DFT results

The reaction Ru(C6H6)(chd·H)* + H2 → RuH(C6H6)(chd·H)* + H* (with that H on an atom that held the fragment) on methylated amorphous SiO2 (a model of SiOCH), with 2.8 Si-CH3 and 1.4 OH per nm², carrying the product of O-H* + Ru(C6H6)(chd) → O-Ru(C6H6)(chd·H)* (1.45 nm² cell) was studied in optB88-vdW//r²SCAN+rVV10 (remark: not checked against measurements; a lower path may exist; one patch of a glass that a learned potential made; the slab may have a lower form), where its ETS − EIS, with the adsorbed state as initial state (IS) equals 1.26 eV and its ΔETS (vs. separated reactants) equals 1.16 eV.

The etch step (*Si)3Si• + BCl3(g) → (*Si)3SiCl + BCl2(g) (the dangling bond taking Cl from BCl3) on Si(111) whose top-layer Si atoms each carry one F (1.15 nm² cell) was studied in HSE06-D3(BJ)//r²SCAN+rVV10 (remark: this method missed its lab check on barriers; semilocal DFT tends to lower or remove radicals' barriers), where its forward activation barrier starting from the adsorbed reactant equals 1.18 eV, its apparent activation barrier relative to the separated reactants equals 0.83 eV, its barrier for the reverse step, starting from the adsorbed products equals 0.14 eV and its overall energy barrier, desorption included (largest energy rise from any state to any later state) equals 1.28 eV.

Within rev-vdW-DF2//r²SCAN+rVV10, the reaction [C5H7O2]* + Mo(C6H6)2 → [C5H7O2]Mo(C6H6)* + C6H6 at a full inhibitor layer of acetylacetone (enol) (bound by Hacac + OH* → C5H7O2* + H2O; 3.6 per nm²) on amorphous Al₂O₃ surface bearing 7.2 OH groups per nm² (1.11 nm² cell) (remark: not checked against measurements; from a constrained structure, not a true saddle; one patch of a glass that a learned potential made; the slab has a lower form; the top may be a constrained point on the way into the layer; the true top may be higher) is found to have an ETS − EIS, with the adsorbed state as initial state (IS) of 1.96 eV.

Within optB88-vdW//r²SCAN+rVV10, the reaction C6H11* + H2 → C6H12 + H* at a full inhibitor layer of 3-hexyne (bound by hexyne + H* → C6H11*; 2.7 per nm²) on amorphous TiO₂ surface bearing 4.1 OH groups per nm² (1.46 nm² cell) (remark: r2SCAN+rVV10 missed its lab check on layers' densities and losses; one patch of a glass that a learned potential made) is found to have an ETS − EIS, with the adsorbed state as initial state (IS) of 3.13 eV, a ΔETS (vs. separated reactants) of 3.03 eV, an energy of the adsorbed products relative to the separated reactants of -0.69 eV, a reaction energy to the fully separated products, referenced to the separated reactants of 0.12 eV and an energy required to desorb the gaseous product of 0.80 eV.

The reaction SiH3CH3(g) → SiH2CH3* + H* (dissociative adsorption; SiH2CH3 goes to the C atom and H to the Si atom) at an atom of a step's edge and a top atom bonded to it (bare Si and bare C) on 4H-polytype SiC, (0001̄) surface with bilayer steps, remaining dangling bonds terminated by H (2.62 nm² cell) was studied in ωB97M-V//r²SCAN+rVV10 (remark: r2SCAN+rVV10 missed its lab check on barriers), where its surface reaction barrier from the adsorbed reactant, E_act equals 0.26 eV, its relative energy of the transition state (zero = separated reactants) equals -0.29 eV, its reverse reaction barrier equals 3.04 eV and its overall activation energy, largest rise from any state to a later one equals 0.26 eV.

Within HSE06-D3(BJ)//r²SCAN+rVV10, the reaction BuCCH → C6H10* (in which the surface's Si-N bond parts; BuCCH = 1-hexyne) on amorphous Si₃N₄ with 4.3×10¹⁴ cm⁻² NH₂ and 4.3×10¹⁴ cm⁻² NH (1.16 nm² cell) (remark: r2SCAN+rVV10 missed its lab check on barriers; its edge-sharing tetrahedra may be unusually reactive; one patch of a glass that a learned potential made; the slab has a lower form) is found to have an ETS − EIS, with the adsorbed state as initial state (IS) of 2.21 eV and a ΔETS (vs. separated reactants) of 1.34 eV.

The etch step *PtF2 + *F → PtF3(g) (the Pt is an adatom, and takes F from the terrace) on Pt(111) + 3.7 F nm⁻² (terrace) (1.07 nm² cell) was studied in rev-vdW-DF2//r²SCAN+rVV10 (remark: not checked against measurements; its electronic state is in doubt), where its energy barrier equals 0.74 eV and its barrier for the reverse step, starting from the adsorbed products equals 1.04 eV.

The etch step *NH + HBr(g) → Br (on 1 Ga) + *NH-H (HBr splitting its H-Br bond; once the site has reacted with 1 HBr) on clean (101̄0) facet of GaN (0.99 nm² cell) was studied in HSE06-D3(BJ)//r²SCAN+rVV10 (remark: not checked against measurements), where its E(TS) − E(adsorbed reactants) equals 0.46 eV, its transition state energy ETS referenced to the free reactants equals -0.13 eV and its activation energy of the reverse reaction equals 1.73 eV.

The reaction GeH4(g) + H* → GeH3* + H2(g) (exchange with a surface group; the molecule's Ge atom gives one of its own H atoms to the leaving group, and takes the surface's) at a surface Ge atom next to Si on H-covered Si(001)-2×1 (2.36 nm² cell) was studied in r²SCAN+rVV10 (remark: not checked against measurements), where its surface reaction barrier from the adsorbed reactant, E_act equals 2.08 eV, its relative energy of the transition state (zero = separated reactants) equals 1.89 eV, its ΔE‡_rev (adsorbed products) equals 2.33 eV and its overall activation energy, largest rise from any state to a later one, with desorption included equals 2.08 eV.

The etch step *MoOF2 + *F → MoOF3(g) (the Mo is an adatom, and takes F from the terrace) on Mo(110) + 8.0 F nm⁻² (terrace) (1.12 nm² cell) was studied in rev-vdW-DF2//r²SCAN+rVV10 (remark: not checked against measurements; a structure isn't fully relaxed), where its activation barrier relative to the initial state equals 0.50 eV and its barrier for the reverse step, starting from the adsorbed products equals 0.20 eV.

The reaction Ge-H* + GeH4 → Ge-GeH3* + H2 on Ge(100)-(2×1), with one H on each dimer atom (1.28 nm² cell) was studied in HSE06-D3(BJ)//r²SCAN+rVV10 (remark: r2SCAN+rVV10 missed its lab check on barriers; other bonds change too), where its ETS − EIS, with the adsorbed state as initial state (IS) equals 1.86 eV and its ΔETS (vs. separated reactants) equals 1.54 eV.

The reaction O-SnMe3* + H2O → O-SnMe2(OH)* + CH4 (co-reactant's ligand exchange; following O-H* + SnMe4 → O-SnMe3* + CH4; the grafted Sn is bonded to one O of the surface) on amorphous InGaZnO4 with 6.9 OH per nm² (1.16 nm² cell) was studied in ωB97M-V//r²SCAN+rVV10 (remark: r2SCAN+rVV10 missed its lab check on barriers; a lower path may exist; one patch of a glass that a learned potential made), where its surface reaction barrier from the adsorbed reactant, E_act equals 1.84 eV, its relative energy of the transition state (zero = separated reactants) equals 1.05 eV, its ΔE‡_rev (adsorbed products) equals 2.00 eV and its overall activation energy, largest rise from any state to a later one, with desorption included equals 1.84 eV.